Calculations on the reaction O-H* + Ru(tmm)(CO)3 → O-Ru(CO)3(tmm·H)* (Ru(tmm)(CO)3 = tricarbonyl(trimethylenemethane)ruthenium) at a full inhibitor layer of 2,2,6,6-tetramethyl-3,5-heptanedione (enol) (bound by Hthd + OH* → C11H19O2* + H2O; 1.4 per nm²) on amorphous SiO2 with 4.1 OH per 100 Å² of surface (1.45 nm² slab cell, gas phase at 10 Pa) with transition-state theory on r2SCAN+rVV10 (remark: not checked against measurements; an unconfirmed saddle; one patch of a glass that a learned potential made; the product can fall back, so it assumes a further step that takes 1 s; the reference layer relaxed to a lower form; the slab has a lower form; with estimated vibrations) yield a log10 of the net rate per site in s⁻¹ at 150 °C, for this reaction in the absence of competing ones of -22.1, a log10 of the net rate per site in s⁻¹ at 250 °C, for this reaction in the absence of competing ones of -20.6 and a log10 of the net rate per site in s⁻¹ at 350 °C, for this reaction in the absence of competing ones of -19.6.